First-principles data

With r2SCAN meta-GGA, we obtain for HfNb3C4 (hafnium niobium carbide) (Cmmm, no. 65) a bulk elastic modulus of 296 GPa.

Calculations on intermetallic RbPt4Sn12 (Im-3, no. 204) with r2SCAN meta-GGA yield a bulk elastic modulus of 79 GPa.

Calculations on Ra2Y2O5 (radium yttrium oxide) (Pbam, no. 55) with r2SCAN meta-GGA yield a bulk elastic modulus of 87 GPa.

With r2SCAN+rVV10, we obtain for intermetallic Fe2Zn (P-3m1, no. 164) a bulk elastic modulus of 153 GPa.

Calculations on Mg2Ga2Te5 (P-3m1) with r2SCAN+rVV10 yield a bulk elastic modulus of 32 GPa.

With r2SCAN+rVV10, we obtain for GaSi2O6 (P-1, no. 2) a bulk elastic modulus of 67 GPa.

Calculations on intermetallic Sr2Cd6In (Cmcm, no. 63) with r2SCAN meta-GGA yield a bulk elastic modulus of 42 GPa.

Calculations on CaNiRuB2 (calcium nickel ruthenium boride) (Fdd2, no. 43) with r2SCAN meta-GGA yield a bulk elastic modulus of 149 GPa.

With r2SCAN meta-GGA, we obtain for Y2AsO (Pmmn, no. 59) a bulk elastic modulus of 91 GPa.

Calculations on Gd4Ga2O9 (gadolinium gallium oxide) (P21/c, no. 14) with r2SCAN meta-GGA yield a bulk elastic modulus of 117 GPa.

Calculations on Hg2CdS3 (mercury cadmium sulfide) (Cc, no. 9) with r2SCAN meta-GGA yield a bulk elastic modulus of 59 GPa.

Calculations on intermetallic Ti7W8 (P42/mnm, no. 136) with r2SCAN meta-GGA yield a bulk elastic modulus of 210 GPa.

Calculations on intermetallic Ba12Pd5Cu (C2/m, no. 12) with r2SCAN+rVV10 yield a bulk elastic modulus of 13 GPa.

Calculations on HgCd4Te5 (R3m) with r2SCAN meta-GGA yield a bulk elastic modulus of 40 GPa.

Calculations on Rb3LaSb2O6 (P-3m1) with r2SCAN+rVV10 yield a bulk elastic modulus of 41 GPa.

With r2SCAN+rVV10, we obtain for NaNdBr4 (sodium neodymium bromide) (P-1, no. 2) a bulk elastic modulus of 21 GPa.